Relaxed structures from a DFT study of Mg on Si's site at the Si core of the Frank partial of vacancy type in SiC (P63mc)

They can include metastable forms and reference structures, such as a clean host or a free molecule. Learned potentials proposed many of the starting structures, and made any amorphous part.

The defect in the dipole's cell (C360MgSi359), relaxed in r2SCAN:
720
Lattice="15.9459 -19.0004 0.0069 16.0182 19.0004 0.1043 0 0 12.3107" pbc="T T T"
C 15.935 -9.074 0.033
Si 14.178 -8.366 0.027
C 14.191 -6.488 0.046
Si 24.804 -8.034 0.066
C 19.474 -6.554 0.059
Si 15.975 -5.933 0.058
Si 21.229 -5.878 0.065
C 16.019 -4.062 0.083
C 21.233 -4.016 0.078
C 10.706 -3.707 0.06
Si 17.779 -3.443 0.083
Si 12.543 -3.335 0.087
Si 22.969 -3.35 0.092
Si 28.206 -2.318 0.101
C 17.851 -1.568 0.107
C 23.063 -1.486 0.129
Si 16.116 -0.936 0.123
Si 21.297 -0.94 0.101
C 16.128 0.93 0.14
Si 19.524 1.547 0.088
C 8.992 2.868 0.115
C 24.705 3.127 0.115
C 14.296 3.412 0.137
C 19.497 3.417 0.092
Si 10.735 3.75 0.142
Si 16.033 4.058 0.116
C 26.598 5.279 0.105
C 10.692 5.609 0.108
Si 7.122 5.75 0.065
C 16.014 5.93 0.1
Si 12.46 6.38 0.106
Si 17.774 6.57 0.09
C 7.132 7.658 0.064
C 12.472 8.258 0.092
Si 10.665 8.69 0.085
Si 15.995 9.079 0.085
C 10.668 10.574 0.069
C 12.684 -1.51 0.159
Si 10.976 -0.867 0.216
C 28.184 -0.392 0.202
Si 14.389 1.552 0.173
C 11.043 0.921 0.274
Si 24.339 1.35 0.319
Si 9.223 1.027 0.389
Si 6.361 0.23 1.23
C 8 -3.319 1.41
Si 4.465 -2.307 1.434
C 4.504 -0.358 1.364
C 16.793 -16.757 1.496
C 18.625 -14.202 1.531
C 13.236 -14.042 1.525
Si 15.036 -13.493 1.529
C 9.731 -11.09 1.536
Si 13.287 -10.826 1.546
C 7.947 -8.385 1.508
Si 11.514 -8.146 1.545
C 6.168 -5.676 1.484
Si 7.971 -5.224 1.468
C 2.639 -2.905 1.47
Si 0.809 0.317 1.469
Si 22.17 1.533 1.535
C 6.356 2.287 1.484
Si 2.671 2.875 1.485
Si 20.412 -13.519 1.552
C 15.044 -11.572 1.551
C 20.406 -11.588 1.575
Si 18.61 -11 1.565
C 18.598 -9.099 1.579
C 13.265 -8.932 1.56
C 23.929 -8.745 1.603
Si 16.829 -8.46 1.576
Si 22.12 -8.31 1.594
C 16.839 -6.57 1.594
C 22.117 -6.443 1.602
C 11.517 -6.265 1.557
Si 18.604 -5.943 1.6
Si 13.335 -5.832 1.586
Si 23.871 -5.726 1.61
C 18.634 -4.068 1.618
C 13.39 -3.983 1.622
C 23.846 -3.911 1.617
Si 15.171 -3.419 1.625
Si 20.381 -3.413 1.619
Si 9.816 -3.01 1.602
Si 25.499 -2.987 1.609
C 29.135 -2.97 1.631
C 20.459 -1.547 1.643
Si 24.206 -1.142 1.603
Si 18.708 -0.941 1.644
C 30.936 -0.315 1.613
C 25.355 0.391 1.58
Si 27.304 0.464 1.597
C 27.381 2.503 1.614
Si 29.203 3.015 1.611
Si 8.041 3.311 1.629
C 22.082 3.376 1.622
Si 23.864 3.825 1.614
Si 18.645 4.054 1.635
C 8.034 5.222 1.616
C 23.932 5.659 1.634
C 13.375 5.844 1.647
C 18.646 5.928 1.628
Si 25.754 6.017 1.627
Si 9.781 6.102 1.64
Si 15.128 6.538 1.638
Si 20.419 6.506 1.618
C 9.803 7.987 1.626
Si 7.987 8.376 1.605
C 15.127 8.423 1.626
C 20.422 8.387 1.615
Si 23.996 8.728 1.621
Si 13.333 8.946 1.628
Si 18.659 9.075 1.618
C 13.323 10.845 1.617
C 18.647 10.972 1.61
Si 11.514 11.309 1.608
Si 22.204 11.415 1.607
Si 16.863 11.631 1.612
C 11.499 13.229 1.6
C 16.849 13.55 1.605
Si 13.234 14.083 1.615
Si 18.645 14.171 1.593
Si 14.991 16.745 1.603
C 15.261 -1.555 1.659
Si 13.538 -0.914 1.694
C 13.565 0.928 1.722
C 18.716 0.927 1.652
Si 16.966 1.563 1.672
C 11.681 3.325 1.691
C 16.9 3.438 1.654
Si 13.411 3.993 1.673
C 9.949 -1.177 1.785
Si 11.827 1.51 1.786
C 8.766 -0.068 2.04
C 7.289 -0.561 2.612
Si 7.185 -2.511 2.905
Si 3.578 0.303 2.939
C 14.055 -16.697 3.05
Si 15.886 -16.103 3.042
Si 8.848 -7.849 3.048
C 8.833 -5.95 3.025
Si 5.317 -4.949 3.017
C 5.353 -3.005 2.98
C 1.738 -0.328 2.993
C 3.596 2.236 3.014
Si 5.411 2.908 3.033
C 15.92 -14.176 3.065
Si 17.719 -13.559 3.073
Si 12.385 -13.312 3.066
C 17.72 -11.639 3.098
C 12.378 -11.395 3.081
Si 15.944 -10.973 3.093
Si 21.268 -10.887 3.122
Si 10.638 -10.566 3.074
C 15.935 -9.076 3.108
C 21.254 -8.999 3.128
C 10.602 -8.676 3.079
Si 14.177 -8.368 3.103
Si 19.473 -8.439 3.122
Si 24.805 -8.046 3.146
C 19.478 -6.55 3.136
C 14.191 -6.49 3.122
C 24.807 -6.179 3.146
Si 15.975 -5.933 3.134
Si 21.233 -5.874 3.141
Si 10.659 -5.571 3.095
C 21.246 -4.006 3.15
C 10.706 -3.707 3.138
Si 22.99 -3.339 3.147
C 23.154 -1.428 3.146
Si 24.806 1.228 3.123
C 5.39 4.873 3.083
Si 7.123 5.749 3.143
C 7.132 7.657 3.143
C 21.306 10.845 3.147
Si 19.542 11.585 3.146
C 19.535 13.503 3.133
Si 15.938 14.182 3.145
C 15.919 16.11 3.14
Si 17.741 16.747 3.115
Si 26.527 -5.264 3.151
C 16.018 -4.062 3.159
Si 17.777 -3.442 3.156
Si 12.542 -3.335 3.165
C 26.493 -3.329 3.154
Si 28.182 -2.343 3.159
C 17.844 -1.568 3.172
C 12.684 -1.509 3.237
Si 16.112 -0.936 3.194
Si 21.362 -0.92 3.159
C 28.093 -0.277 3.197
Si 29.992 0.345 3.15
C 16.122 0.93 3.208
C 21.387 0.926 3.165
Si 14.387 1.553 3.246
Si 19.582 1.558 3.179
C 8.992 2.868 3.193
C 24.656 3.034 3.15
Si 26.585 3.307 3.152
C 14.296 3.412 3.214
C 19.495 3.423 3.177
Si 10.735 3.75 3.219
Si 21.241 4.003 3.164
Si 16.034 4.058 3.194
C 26.587 5.226 3.167
C 10.693 5.609 3.186
C 16.014 5.93 3.178
C 21.276 5.858 3.161
Si 23.071 6.346 3.159
Si 12.461 6.378 3.184
Si 17.775 6.57 3.168
C 23.077 8.213 3.159
C 12.473 8.255 3.169
C 17.774 8.46 3.159
Si 10.667 8.686 3.164
Si 21.322 8.957 3.155
Si 15.996 9.077 3.163
C 10.671 10.568 3.151
C 15.98 10.977 3.153
Si 14.181 11.551 3.156
C 14.157 13.484 3.154
Si 10.976 -0.866 3.293
C 11.043 0.922 3.351
Si 9.223 1.027 3.467
Si 6.363 0.23 4.306
C 4.508 -0.358 4.439
Si 7.972 -5.224 4.546
C 8 -3.319 4.488
C 2.642 -2.906 4.545
Si 4.467 -2.307 4.511
Si 0.809 0.32 4.546
C 16.796 -16.755 4.575
C 18.625 -14.201 4.608
C 13.236 -14.044 4.605
Si 15.038 -13.492 4.608
Si 20.413 -13.518 4.63
C 15.043 -11.573 4.628
C 9.733 -11.101 4.609
Si 18.611 -10.999 4.642
Si 13.286 -10.828 4.624
C 13.265 -8.934 4.634
C 7.948 -8.386 4.588
Si 11.515 -8.145 4.621
C 11.517 -6.264 4.634
C 6.168 -5.676 4.563
C 6.357 2.287 4.561
Si 2.675 2.876 4.563
C 20.406 -11.588 4.654
C 18.598 -9.099 4.655
C 23.928 -8.746 4.684
Si 16.829 -8.46 4.652
Si 22.12 -8.311 4.671
C 16.838 -6.57 4.67
C 22.116 -6.443 4.678
Si 18.603 -5.943 4.676
Si 13.335 -5.832 4.662
Si 23.869 -5.727 4.68
C 18.631 -4.069 4.69
C 13.39 -3.982 4.699
C 23.843 -3.912 4.68
Si 15.171 -3.419 4.702
Si 20.377 -3.413 4.682
Si 9.816 -3.009 4.68
Si 25.492 -2.986 4.691
C 29.118 -2.935 4.702
C 15.262 -1.554 4.734
C 20.451 -1.548 4.672
Si 24.194 -1.144 4.69
Si 18.702 -0.94 4.699
C 30.907 -0.311 4.688
C 25.311 0.407 4.695
Si 27.247 0.511 4.734
C 18.702 0.928 4.706
Si 16.958 1.564 4.734
C 27.378 2.507 4.701
Si 29.208 3.019 4.697
Si 8.042 3.311 4.707
C 16.896 3.439 4.733
C 22.075 3.382 4.706
Si 23.862 3.818 4.693
Si 18.641 4.055 4.72
C 8.035 5.222 4.694
C 23.932 5.653 4.684
C 13.375 5.844 4.726
C 18.644 5.929 4.709
Si 25.756 6 4.712
Si 9.782 6.102 4.718
Si 15.129 6.538 4.717
Si 20.416 6.507 4.704
C 9.803 7.987 4.704
Si 7.987 8.376 4.685
C 15.127 8.423 4.704
C 20.421 8.388 4.697
Si 23.996 8.726 4.7
Si 13.332 8.944 4.706
Si 18.659 9.075 4.697
C 13.321 10.842 4.695
C 18.647 10.972 4.688
Si 11.514 11.308 4.693
Si 22.205 11.414 4.685
Si 16.864 11.629 4.69
C 11.496 13.231 4.693
C 16.853 13.548 4.681
Si 13.228 14.087 4.691
Si 18.647 14.17 4.67
Si 14.986 16.749 4.679
Si 13.539 -0.913 4.771
C 13.566 0.929 4.798
Si 22.138 1.538 4.797
C 11.681 3.325 4.768
Si 13.411 3.993 4.751
C 9.949 -1.177 4.863
Si 11.827 1.51 4.863
C 8.766 -0.068 5.117
C 7.289 -0.561 5.69
Si 7.185 -2.51 5.983
Si 3.584 0.304 6.012
Si 24.277 1.348 5.95
C 14.059 -16.69 6.13
Si 15.892 -16.099 6.123
C 15.922 -14.173 6.143
Si 12.388 -13.299 6.15
Si 10.64 -10.565 6.149
Si 8.849 -7.848 6.126
C 8.833 -5.95 6.103
Si 5.318 -4.948 6.095
C 5.353 -3.005 6.058
C 1.749 -0.327 6.06
C 3.598 2.238 6.092
Si 5.412 2.909 6.111
Si 17.721 -13.557 6.15
C 17.721 -11.638 6.174
C 12.386 -11.384 6.161
Si 15.946 -10.971 6.17
Si 21.268 -10.884 6.201
C 15.935 -9.076 6.184
C 21.254 -8.995 6.207
C 10.602 -8.675 6.154
Si 14.178 -8.367 6.178
Si 19.471 -8.441 6.2
Si 24.802 -8.035 6.227
C 19.473 -6.555 6.214
C 14.191 -6.489 6.198
C 24.802 -6.163 6.225
Si 15.975 -5.933 6.21
Si 21.226 -5.879 6.216
Si 10.66 -5.57 6.173
Si 26.517 -5.242 6.241
C 16.019 -4.062 6.235
C 21.226 -4.019 6.221
C 10.707 -3.706 6.215
Si 17.779 -3.443 6.232
Si 22.959 -3.353 6.202
Si 12.543 -3.335 6.242
C 26.473 -3.295 6.246
Si 28.168 -2.333 6.249
C 17.85 -1.567 6.242
C 23.043 -1.494 6.157
Si 21.281 -0.939 6.213
Si 29.997 0.36 6.248
C 24.706 3.112 6.19
Si 26.555 3.316 6.237
C 5.391 4.874 6.161
C 26.606 5.243 6.246
Si 7.123 5.75 6.222
C 21.278 5.846 6.247
Si 23.076 6.327 6.238
Si 17.773 6.569 6.249
C 7.132 7.658 6.222
C 23.079 8.201 6.236
C 12.471 8.257 6.248
C 17.773 8.46 6.238
Si 10.664 8.689 6.242
Si 21.324 8.954 6.235
Si 15.996 9.077 6.241
C 10.667 10.573 6.231
C 21.308 10.843 6.226
C 15.981 10.977 6.231
Si 14.182 11.551 6.23
Si 19.543 11.584 6.224
C 14.16 13.483 6.222
C 19.536 13.503 6.211
Si 15.941 14.181 6.218
C 15.924 16.108 6.207
Si 17.745 16.747 6.187
C 12.685 -1.509 6.314
Si 16.115 -0.935 6.268
C 28.032 -0.261 6.282
C 16.126 0.931 6.284
C 21.203 0.898 6.263
Si 19.497 1.549 6.266
Si 14.388 1.553 6.323
C 8.992 2.868 6.271
C 14.294 3.412 6.292
C 19.487 3.419 6.26
Si 10.735 3.75 6.297
Si 21.246 3.987 6.257
Si 16.032 4.058 6.274
C 10.692 5.609 6.264
C 16.013 5.93 6.257
Si 12.46 6.379 6.262
Si 10.977 -0.867 6.371
C 11.043 0.922 6.428
Si 9.223 1.027 6.544
Si 6.362 0.231 7.385
C 4.505 -0.357 7.517
C 6.168 -5.676 7.64
Si 7.972 -5.224 7.624
C 8.001 -3.318 7.566
C 2.641 -2.905 7.622
Si 4.466 -2.306 7.588
Si 0.825 0.32 7.611
C 6.357 2.288 7.64
Si 2.675 2.878 7.642
C 16.799 -16.753 7.654
C 18.627 -14.199 7.685
C 13.246 -14.027 7.685
Si 15.044 -13.485 7.688
Si 20.413 -13.517 7.708
C 15.049 -11.567 7.706
C 20.406 -11.586 7.732
C 9.729 -11.088 7.682
Si 18.611 -11 7.72
Si 13.293 -10.817 7.701
C 18.597 -9.101 7.733
C 13.267 -8.926 7.711
Si 16.827 -8.461 7.729
C 7.946 -8.387 7.665
Si 22.123 -8.3 7.749
Si 11.515 -8.145 7.698
C 16.835 -6.572 7.747
C 11.517 -6.263 7.712
Si 13.335 -5.832 7.739
Si 23.901 -1.063 7.747
C 30.965 -0.309 7.742
C 23.869 0.763 7.677
Si 18.647 14.171 7.747
Si 14.998 16.747 7.745
C 23.929 -8.739 7.762
C 22.122 -6.427 7.756
Si 18.599 -5.947 7.754
Si 23.876 -5.686 7.758
C 18.625 -4.074 7.769
C 13.391 -3.982 7.776
C 23.846 -3.852 7.755
Si 15.173 -3.419 7.779
Si 20.371 -3.427 7.765
Si 9.817 -3.009 7.758
C 29.14 -2.967 7.755
Si 25.47 -2.842 7.768
C 15.267 -1.554 7.811
C 20.432 -1.565 7.762
Si 13.542 -0.913 7.848
Si 18.689 -0.946 7.785
C 18.672 0.921 7.809
Si 22.109 1.448 7.78
Si 16.942 1.562 7.827
C 27.391 2.554 7.787
Si 29.218 3.035 7.78
Si 8.042 3.311 7.785
C 11.68 3.325 7.846
C 22.114 3.309 7.776
C 16.893 3.438 7.814
Si 23.9 3.781 7.763
Si 13.41 3.994 7.829
Si 18.64 4.054 7.8
C 8.035 5.223 7.772
C 23.936 5.635 7.768
C 13.374 5.845 7.803
C 18.644 5.928 7.789
Si 25.757 6.019 7.78
Si 9.781 6.103 7.796
Si 15.126 6.539 7.795
Si 20.42 6.502 7.785
C 9.801 7.988 7.782
Si 7.986 8.38 7.763
C 15.125 8.425 7.782
C 20.422 8.384 7.776
Si 23.997 8.725 7.776
Si 13.33 8.949 7.783
Si 18.66 9.074 7.775
C 13.32 10.849 7.772
C 18.648 10.972 7.766
Si 11.512 11.318 7.771
Si 22.205 11.415 7.763
Si 16.864 11.631 7.767
C 11.497 13.242 7.768
C 16.851 13.55 7.757
Si 13.236 14.087 7.758
C 9.95 -1.177 7.941
C 13.566 0.929 7.875
Si 11.827 1.51 7.94
Si 27.356 0.567 7.969
C 8.767 -0.068 8.195
C 7.289 -0.561 8.768
C 5.353 -3.004 9.136
Si 7.184 -2.51 9.061
C 1.743 -0.326 9.143
Si 3.579 0.304 9.093
C 14.053 -16.699 9.208
Si 15.88 -16.101 9.203
C 15.924 -14.171 9.222
Si 17.72 -13.558 9.229
Si 12.399 -13.274 9.227
C 12.395 -11.365 9.237
Si 15.948 -10.968 9.249
Si 10.641 -10.565 9.227
C 10.602 -8.674 9.232
Si 8.849 -7.848 9.203
C 8.833 -5.95 9.18
Si 5.317 -4.948 9.173
C 28.308 -0.392 9.221
Si 24.861 1.272 9.19
C 3.598 2.238 9.171
Si 5.411 2.909 9.189
C 5.39 4.874 9.239
C 17.722 -11.638 9.253
Si 21.269 -10.882 9.278
C 15.935 -9.073 9.263
C 21.255 -8.99 9.284
Si 14.178 -8.365 9.257
Si 19.47 -8.442 9.278
Si 24.801 -8.022 9.301
C 19.47 -6.558 9.292
C 14.19 -6.488 9.277
C 24.802 -6.142 9.3
Si 15.974 -5.934 9.289
Si 21.223 -5.883 9.297
Si 10.66 -5.57 9.25
Si 26.516 -5.206 9.304
C 16.017 -4.063 9.315
C 21.219 -4.03 9.306
C 10.707 -3.706 9.293
Si 17.777 -3.446 9.313
Si 22.95 -3.368 9.305
Si 12.545 -3.335 9.32
C 26.477 -3.236 9.3
Si 28.232 -2.3 9.291
C 17.847 -1.572 9.331
C 22.995 -1.54 9.305
Si 21.264 -0.963 9.315
Si 30.033 0.315 9.301
C 21.269 0.882 9.322
Si 19.526 1.543 9.338
C 8.992 2.868 9.348
C 24.752 3.118 9.282
C 19.502 3.413 9.333
Si 26.58 3.414 9.332
Si 21.271 3.96 9.318
C 26.614 5.313 9.309
C 10.692 5.61 9.341
Si 7.122 5.75 9.299
C 21.287 5.827 9.317
C 16.011 5.931 9.335
Si 23.084 6.318 9.313
Si 12.459 6.381 9.34
Si 17.772 6.571 9.325
C 7.131 7.659 9.298
C 23.081 8.196 9.314
C 12.469 8.26 9.325
C 17.771 8.461 9.315
Si 10.662 8.693 9.319
Si 21.327 8.953 9.311
Si 15.994 9.08 9.318
C 10.664 10.578 9.306
C 21.309 10.843 9.303
C 15.98 10.98 9.308
Si 14.181 11.558 9.309
Si 19.543 11.584 9.302
C 14.158 13.492 9.302
C 19.535 13.503 9.288
Si 15.939 14.185 9.296
C 15.923 16.111 9.286
Si 17.742 16.749 9.267
C 12.688 -1.509 9.392
Si 10.978 -0.867 9.449
Si 16.113 -0.937 9.352
C 16.11 0.928 9.369
Si 14.38 1.552 9.404
C 14.292 3.412 9.371
Si 10.735 3.75 9.375
Si 16.029 4.059 9.351
C 11.045 0.921 9.507
Si 9.224 1.027 9.622
Si 6.361 0.231 10.463
C 8 -3.318 10.644
C 4.505 -0.357 10.596
C 16.796 -16.756 10.731
C 7.946 -8.387 10.742
C 6.168 -5.676 10.718
Si 7.971 -5.224 10.701
C 2.64 -2.905 10.701
Si 4.465 -2.306 10.666
Si 0.813 0.317 10.703
C 6.356 2.287 10.717
Si 2.672 2.876 10.72
C 18.626 -14.2 10.764
C 13.252 -14.017 10.759
Si 15.042 -13.483 10.764
Si 20.412 -13.518 10.786
C 15.051 -11.563 10.784
C 20.406 -11.586 10.808
C 9.731 -11.088 10.766
Si 18.61 -11 10.798
Si 13.295 -10.815 10.78
C 18.597 -9.101 10.812
C 13.268 -8.925 10.792
C 23.929 -8.739 10.836
Si 16.827 -8.461 10.808
Si 22.124 -8.299 10.828
Si 11.515 -8.145 10.777
C 16.835 -6.572 10.827
C 22.124 -6.426 10.836
C 11.517 -6.263 10.79
Si 18.599 -5.947 10.833
Si 13.335 -5.832 10.818
Si 23.88 -5.685 10.844
Si 9.817 -3.01 10.836
Si 25.491 -2.849 10.847
Si 23.927 -1.067 10.846
C 30.95 -0.318 10.845
Mg 27.25 0.511 10.817
Si 22.161 1.447 10.833
Si 23.914 3.772 10.838
C 8.034 5.223 10.849
Si 7.986 8.381 10.838
C 20.423 8.383 10.848
C 13.32 10.85 10.849
C 18.647 10.972 10.843
Si 11.512 11.321 10.84
Si 22.205 11.415 10.84
Si 16.864 11.632 10.845
C 11.497 13.246 10.83
C 16.85 13.551 10.836
Si 13.233 14.102 10.841
Si 18.645 14.172 10.825
Si 14.995 16.749 10.832
C 18.626 -4.074 10.851
C 13.391 -3.983 10.855
C 23.856 -3.851 10.851
Si 15.173 -3.42 10.859
Si 20.372 -3.426 10.851
C 29.136 -2.943 10.85
C 15.266 -1.555 10.894
C 20.435 -1.565 10.87
Si 13.542 -0.914 10.929
Si 18.692 -0.947 10.874
C 23.991 0.761 10.871
C 18.677 0.92 10.873
Si 16.946 1.562 10.897
C 27.338 2.699 10.853
Si 29.169 3.032 10.852
Si 8.041 3.311 10.862
C 11.68 3.325 10.924
C 22.127 3.305 10.852
C 16.896 3.438 10.887
Si 13.41 3.994 10.907
Si 18.643 4.053 10.869
C 23.942 5.629 10.851
C 13.374 5.845 10.881
C 18.645 5.927 10.861
Si 25.762 6.019 10.862
Si 9.781 6.103 10.873
Si 15.126 6.54 10.872
Si 20.421 6.5 10.851
C 9.801 7.989 10.859
C 15.125 8.426 10.86
Si 23.998 8.725 10.853
Si 13.33 8.95 10.861
Si 18.66 9.074 10.851
C 9.949 -1.177 11.018
C 13.566 0.928 10.958
Si 11.827 1.51 11.021
C 8.766 -0.068 11.272
C 7.288 -0.561 11.845
Si 7.184 -2.511 12.139
C 5.352 -3.004 12.214
C 1.744 -0.328 12.226
Si 3.578 0.304 12.173
C 3.597 2.237 12.248
C 14.041 -16.706 12.278
Si 15.874 -16.108 12.273
C 15.919 -14.176 12.299
Si 17.717 -13.56 12.307
Si 12.387 -13.291 12.297
C 17.721 -11.639 12.332
C 12.388 -11.377 12.313
Si 15.947 -10.97 12.327
Si 10.64 -10.565 12.307
C 10.602 -8.674 12.311
Si 8.849 -7.848 12.28
C 8.833 -5.95 12.257
Si 10.659 -5.571 12.328
Si 5.316 -4.948 12.251
Si 5.411 2.909 12.266
C 5.39 4.873 12.317
Si 17.741 16.748 12.347
Si 21.268 -10.884 12.355
C 21.254 -8.995 12.359
Si 19.472 -8.441 12.355
C 24.806 -6.162 12.378
Si 26.523 -5.237 12.374
C 26.49 -3.293 12.374
Si 29.976 0.314 12.388
C 21.247 0.899 12.366
Si 26.557 3.356 12.387
Si 21.258 3.981 12.381
C 21.283 5.841 12.385
Si 23.081 6.324 12.386
C 23.081 8.2 12.391
C 17.773 8.46 12.392
Si 21.326 8.953 12.386
C 21.308 10.843 12.38
C 15.98 10.979 12.386
Si 14.18 11.556 12.386
Si 19.542 11.584 12.379
C 14.157 13.49 12.381
C 19.534 13.504 12.366
Si 15.938 14.184 12.376
C 15.922 16.109 12.371
